Calculated properties

At the mBEEF level, TiSn2Pt2Te10 in #156 (remark: doubtful: it includes the strain energy of another functional's geometry) shows a formation energy per atom of -0.37 eV/atom. At the PBEsol level, Sn4CdS4Te in I4/m shows a formation energy per atom of -0.40 eV/atom. At the PET-OMat-S (machine-learned potential) level, Y5CoHg4 in #123 shows a formation energy per atom of -0.43 eV/atom. At the LAK level, Ge3Si2 in #74 (remark: doubtful: it includes the strain energy of another functional's geometry) shows a formation energy per atom of 0.03 eV/atom. At the PET-OMAD-S (machine-learned potential) level, Mo2GaC in R3m shows a formation energy per atom of -0.19 eV/atom. At the HSE06 level, BaSrScSbO6 in #146 shows a formation energy per atom of -2.81 eV/atom. At the r2SCAN+rVV10 level, Rh2Cu7 in #162 shows a formation energy per atom of 0.01 eV/atom. At the PBEsol level, In5Ga2P6As in #160 shows a formation energy per atom of -0.22 eV/atom. At the WC level, Ta5Sb in #189 (remark: doubtful: it includes the strain energy of another functional's geometry) shows a formation energy per atom of 0.18 eV/atom. At the SevenNet-l3i5 (machine-learned potential) level, NdScAs in #139 shows a formation energy per atom of -1.00 eV/atom. According to LDA, Ag3NbP2Cl2 in #42 has a formation energy per atom of -0.27 eV/atom. When MoCuO4 (P-1) is measured, the formation enthalpy is -225 kcal/mol, or -1.63 eV/atom (298 K). According to r2SCAN, MoCuO4 in #65 has a formation energy per atom of -1.54 eV/atom. According to SCAN, Al5B2P2As5 in #160 (remark: doubtful: it includes the strain energy of another functional's geometry) has a formation energy per atom of -0.31 eV/atom. According to HSE06, Ti3Pd2PtIn3 in #189 has a formation energy per atom of -0.61 eV/atom. In the lab, InN (wurtzite, P63mc) shows a formation enthalpy of -4.6 kcal/mol (298 K). At the PET-MAD-S 1.6+D3(BJ) (machine-learned potential) level, indium nitride in #136 shows a formation energy per atom of -0.12 eV/atom. According to LDA, GaIn3As2Sb2 in #6 (remark: doubtful: it includes the strain energy of another functional's geometry) has a formation energy per atom of -0.12 eV/atom. According to PET-OMat-S (machine-learned potential), VWGe in #129 has a formation energy per atom of 0.03 eV/atom. At the PBEsol level, Ga7Ge5 in #8 shows a formation energy per atom of 0.07 eV/atom. At the MACE-MPA-0 (machine-learned potential) level, MgCu2Ga in I-4m2 shows a formation energy per atom of -0.11 eV/atom. At the WC level, Pb2Sn2SeS3 in #139 (remark: doubtful: it includes the strain energy of another functional's geometry) shows a formation energy per atom of -0.55 eV/atom. At the BEEF-vdW level, K2SnHfSe4 in #2 (remark: doubtful: it includes the strain energy of another functional's geometry) shows a formation energy per atom of -0.98 eV/atom. At the LDA level, Cr2BiTe6 in #162 shows a formation energy per atom of -0.06 eV/atom. According to HSE06, Ba2Ga3Al4Ge in #115 has a formation energy per atom of -0.40 eV/atom. According to r2SCAN, MgGa2Te4 in Aem2 has a formation energy per atom of -0.59 eV/atom. At the r2SCAN level, TaCoAg2Al4 in #123 (remark: doubtful: it includes the strain energy of another functional's geometry) shows a formation energy per atom of -0.12 eV/atom. According to PET-OMat-S (machine-learned potential), Hf2ZrMoN2 in #38 has a formation energy per atom of -1.05 eV/atom. At the PBEsol level, Mg2HgZnS4 in I-42m shows a formation energy per atom of -0.95 eV/atom. At the HSE06 level, cesium zirconium iodide in #225 (remark: doubtful: it includes the strain energy of another functional's geometry) shows a formation energy per atom of -1.49 eV/atom. At the PBEsol level, Zn6S5Se in #157 shows a formation energy per atom of -0.80 eV/atom. According to optB86b-vdW, MnZnB in Cmmm (remark: doubtful: it includes the strain energy of another functional's geometry) has a formation energy per atom of -0.19 eV/atom. At the r2SCAN level, BaSr3S4 in #123 shows a formation energy per atom of -2.44 eV/atom. At the HSE06 level, BaRhO3 in P63/mmc shows a formation energy per atom of -1.65 eV/atom.